Computed values

According to DFT (r2SCAN), BaYCu$_4$ [No. 51] has a volume of 21.4 Å3/atom.